crystal	system	functional	remark	result
sulfur-doped 4H-SiC (P6_3mc) containing 1.3×10²¹ cm⁻³ of substitutional S_C (2.78% of that sublattice)	q = 0 dopants repeated periodically, hexagonal site bonded to 4 Si, r2SCAN lattice constants of the undoped host, Cₛ site symmetry, spin-orbit omitted	DFT (r2SCAN)	not checked against measurements; another form is close in energy, and other methods may prefer it; the conduction band edge is ill-defined	ΔEC on doping, lowest sublevel of the split edge -0.677 eV; spectral weight of the lowest level of the split conduction band edge 35 %; doping-induced shift of the second-lowest level of the split conduction band edge -0.066 eV; spectral weight of the second-lowest sublevel of the split CBM 44 %; doping-induced shift of the third-lowest sublevel of the split conduction band edge 0.457 eV; spectral weight of the third-lowest CBM-derived level 16 %
Mn-doped 4H-SiC (P6₃mc, 1.56% of Si sites substituted, 7.6×10²⁰ cm⁻³)	ordered array of neutral impurities on quasi-cubic (k) sites, 4 nearest-neighbor C, pure host's r2SCAN lattice, local symmetry 3m, spin-orbit coupling neglected	DFT (r2SCAN)	not checked against measurements; another form is close in energy, and other methods may prefer it	doping-induced shift ΔE of the lowest sublevel of the split CB edge for minority-spin electrons -0.142 eV; spectral weight of the lowest level of the split conduction band edge (minority spin) 51 %; shift due to doping of the second-lowest minority-spin level arising from the splitting of the conduction band minimum (CBM) -0.041 eV; spectral weight of the 2nd-lowest sublevel of the split CB edge for minority spin 12 %; minority-spin doping-induced shift of the third-lowest split conduction band edge level 0.125 eV; spectral weight of the third-lowest component of the split conduction band edge, spin minority 21 %
InP (F-43m) with N replacing 1.56% of the P atoms (3.1×10²⁰ cm⁻³)	ordered neutral dopants, r2SCAN+rVV10 lattice parameters of the pristine host, spin-orbit coupling neglected	TASK on r²SCAN geometries	not checked against measurements	ΔEC on doping, lowest sublevel of the split edge -0.411 eV; spectral weight of the lowest level of the split conduction band edge 51 %; doping-induced shift of the second-lowest level of the split conduction band edge 0.258 eV; spectral weight of the second-lowest sublevel of the split CBM 45 %
AlP (F-43m) with O replacing 1.56% of the P atoms (3.8×10²⁰ cm⁻³)	without spin-orbit coupling, r2SCAN cell size and shape kept as before doping, periodically spaced neutral dopants, local point group 3m	DFT (r2SCAN)	not checked against measurements	doping-induced shift ΔE of the lowest sublevel of the split CB edge for minority-spin electrons -0.180 eV; spectral weight of the lowest level of the split conduction band edge (minority spin) 20 %; shift due to doping of the second-lowest minority-spin level arising from the splitting of the conduction band minimum (CBM) 0.023 eV; spectral weight of the 2nd-lowest sublevel of the split CB edge for minority spin 66 %; minority-spin doping-induced shift of the third-lowest split conduction band edge level 0.309 eV; spectral weight of the third-lowest component of the split conduction band edge, spin minority 13 %
HfS2, P-3m1 phase, with 2.08% of Hf replaced by V (3.1 × 10^20 cm^-3)	ordered uncharged dopants in a bulk layered crystal, r2SCAN+rVV10-optimized lattice of the undoped material, spin-orbit effects ignored	r²SCAN on r²SCAN+rVV10 geometries	not checked against measurements	doping-induced shift ΔE of the lowest sublevel of the split CB edge for minority-spin electrons -0.214 eV; spectral weight of the lowest level of the split conduction band edge (minority spin) 15 %; shift due to doping of the second-lowest minority-spin level arising from the splitting of the conduction band minimum (CBM) 0.024 eV; spectral weight of the 2nd-lowest sublevel of the split CB edge for minority spin 80 %
cubic SrTiO3 (Pm-3m) with Ce on 6.25% of the Ti sites (1.0×10²¹ cm⁻³)	periodic array of neutral dopants, at the undoped r2SCAN lattice, no spin-orbit coupling	LAK on r²SCAN geometries	not checked against measurements; forms that distort the whole host were lower	ΔEC on doping, lowest sublevel of the split edge 0.058 eV; spectral weight of the lowest level of the split conduction band edge 76 %; doping-induced shift of the second-lowest level of the split conduction band edge 0.370 eV; spectral weight of the second-lowest sublevel of the split CBM 20 %
cadmium-doped 4H-SiC (P6_3mc) containing 1.3×10²¹ cm⁻³ of substitutional Cd_C (2.78% of that sublattice)	periodically repeated neutral dopants, h site coordinated by 4 Si, r2SCAN lattice constants of the pristine host, site symmetry 3m, no SOC	TASK on r²SCAN geometries	not checked against measurements; another form is close in energy, and other methods may prefer it	ΔEC on doping, lowest sublevel of the split edge -1.303 eV; spectral weight of the lowest level of the split conduction band edge 11 %; doping-induced shift of the second-lowest level of the split conduction band edge 0.056 eV; spectral weight of the second-lowest sublevel of the split CBM 67 %; doping-induced shift of the third-lowest sublevel of the split conduction band edge 0.278 eV; spectral weight of the third-lowest CBM-derived level 14 %
HfS2:Re (space group P-3m1) with Re substituting 11.1% of Hf, [Re_Hf] = 1.7×10²¹ cm⁻³	ordered uncharged dopants in a bulk layered crystal, r2SCAN+rVV10-optimized lattice of the undoped material, spin-orbit effects ignored	LAK on r²SCAN+rVV10 geometries	not checked against measurements	doping-induced shift of the lowest sublevel of the split conduction band edge (majority spin) -2.082 eV; lowest majority-spin CBM sublevel spectral weight 14 %; doping-induced shift of the second-lowest majority-spin CBM sublevel 0.190 eV; majority-spin spectral weight of the second-lowest split conduction-band-edge level 76 %
GaAs (F-43m) with Pb replacing 1.56% of the Ga atoms (3.4×10²⁰ cm⁻³)	periodic dopants in the neutral charge state, lattice vectors of the r2SCAN-relaxed undoped host, spin-orbit effects omitted	LAK on r²SCAN geometries	not checked against measurements; its carriers are neither clearly free nor bound; the conduction band edge is ill-defined	doping-induced shift ΔE of the lowest sublevel of the split CB edge for minority-spin electrons -0.141 eV; spectral weight of the lowest level of the split conduction band edge (minority spin) 39 %; shift due to doping of the second-lowest minority-spin level arising from the splitting of the conduction band minimum (CBM) 0.041 eV; spectral weight of the 2nd-lowest sublevel of the split CB edge for minority spin 59 %
Ge (Fd-3m) with O on 1.56% of the Ge sites (6.8×10²⁰ cm⁻³)	periodic array of neutral dopants, at the undoped r2SCAN lattice, site symmetry mm2, no spin-orbit coupling, conduction band edge taken at L	HSE06 on r²SCAN geometries	not checked against measurements; another form is close in energy, and other methods may prefer it	ΔEC on doping, lowest sublevel of the split edge -0.136 eV; spectral weight of the lowest level of the split conduction band edge 25 %; doping-induced shift of the second-lowest level of the split conduction band edge -0.001 eV; spectral weight of the second-lowest sublevel of the split CBM 9 %; doping-induced shift of the third-lowest sublevel of the split conduction band edge 0.066 eV; spectral weight of the third-lowest CBM-derived level 24 %
InAlP2 (P-4m2) with C on 6.25% of the Al sites (6.8×10²⁰ cm⁻³)	ordered alloy, periodic array of neutral dopants, at the undoped r2SCAN lattice, site symmetry m, no spin-orbit coupling	TASK on r²SCAN geometries	not checked against measurements; another form is close in energy, and other methods may prefer it	doping-induced shift ΔE of the lowest sublevel of the split CB edge for minority-spin electrons 0.076 eV; spectral weight of the lowest level of the split conduction band edge (minority spin) 48 %; shift due to doping of the second-lowest minority-spin level arising from the splitting of the conduction band minimum (CBM) 0.153 eV; spectral weight of the 2nd-lowest sublevel of the split CB edge for minority spin 29 %
GaP (F-43m) with Sn replacing 3.12% of the Ga atoms (7.7×10²⁰ cm⁻³)	periodic dopants in the neutral charge state, lattice vectors of the r2SCAN-relaxed undoped host, spin-orbit effects omitted	TASK on r²SCAN geometries	not checked against measurements	ΔEC on doping, lowest sublevel of the split edge -0.109 eV; spectral weight of the lowest level of the split conduction band edge 82 %; doping-induced shift of the second-lowest level of the split conduction band edge 0.057 eV; spectral weight of the second-lowest sublevel of the split CBM 7 %; doping-induced shift of the third-lowest sublevel of the split conduction band edge 0.243 eV; spectral weight of the third-lowest CBM-derived level 9 %
1.4×10²¹ cm⁻³ O-doped GaAlAs2 (P-4m2 host, As-site dopant fraction 6.25%)	ordered alloy, periodic array of neutral dopants, at the undoped r2SCAN lattice, site symmetry mm2, no spin-orbit coupling	HSE06 on r²SCAN geometries	not checked against measurements; another form is close in energy, and other methods may prefer it; the conduction band edge is ill-defined	doping-induced shift of the lowest sublevel of the split conduction band edge (majority spin) -1.206 eV; lowest majority-spin CBM sublevel spectral weight 19 %; doping-induced shift of the second-lowest majority-spin CBM sublevel -0.136 eV; majority-spin spectral weight of the second-lowest split conduction-band-edge level 32 %; majority-spin ΔECB of the third-lowest split conduction band edge level on doping 0.488 eV; spectral weight of the third-lowest level into which the conduction band edge splits, majority spin 14 %
MgZnO2 (Pmc21) with Ta on 6.25% of the Zn sites (1.3×10²¹ cm⁻³)	ordered alloy, periodic array of neutral dopants, at the undoped r2SCAN lattice, site symmetry m, no spin-orbit coupling	HSE06 on r²SCAN geometries	not checked against measurements; another form is close in energy, and other methods may prefer it; its carriers are neither clearly free nor bound; the conduction band edge is ill-defined	ΔEC on doping, lowest sublevel of the split edge -1.120 eV; spectral weight of the lowest level of the split conduction band edge 46 %; doping-induced shift of the second-lowest level of the split conduction band edge 0.529 eV; spectral weight of the second-lowest sublevel of the split CBM 48 %
HfS2:Nb (space group P-3m1) with Nb substituting 11.1% of Hf, [Nb_Hf] = 1.7×10²¹ cm⁻³	ordered uncharged dopants in a bulk layered crystal, r2SCAN+rVV10-optimized lattice of the undoped material, spin-orbit effects ignored	HSE06 on r²SCAN+rVV10 geometries	not checked against measurements; its carriers are neither clearly free nor bound; the conduction band edge is ill-defined	doping-induced shift of the lowest sublevel of the split conduction band edge (majority spin) -0.806 eV; lowest majority-spin CBM sublevel spectral weight 45 %; doping-induced shift of the second-lowest majority-spin CBM sublevel 0.016 eV; majority-spin spectral weight of the second-lowest split conduction-band-edge level 19 %; majority-spin ΔECB of the third-lowest split conduction band edge level on doping 0.375 eV; spectral weight of the third-lowest level into which the conduction band edge splits, majority spin 33 %
2H-MoS2 (P63/mmc) with a substitutional Re_Mo density of 7.7×10²⁰ cm⁻³ (4.17% of the Mo sublattice)	ordered uncharged dopants in a bulk layered crystal, r2SCAN+rVV10-optimized lattice of the undoped material, spin-orbit effects ignored	r²SCAN on r²SCAN+rVV10 geometries	not checked against measurements	ΔEC on doping, lowest sublevel of the split edge -0.067 eV; spectral weight of the lowest level of the split conduction band edge 57 %; doping-induced shift of the second-lowest level of the split conduction band edge -0.009 eV; spectral weight of the second-lowest sublevel of the split CBM 38 %